{"formula": "rhombohedral GaAl3O6", "sg": "R3", "case": "neutral Va(Ga), 40-atom cell, μ_i = μ_i(pure element)", "xc": "SevenNet-0 (machine-learned potential)", "formation energy E_f [eV]": 8.12}